With GGA-PBEsol, we obtain for β-UO3 an E_f of -2.94 eV atom⁻¹. In experiments on it, the formation enthalpy is -1220 kJ/mol (β). Calculations on Ba4Ag3Ge20 in Pm-3n with LAK yield an E_f of -0.20 eV atom⁻¹.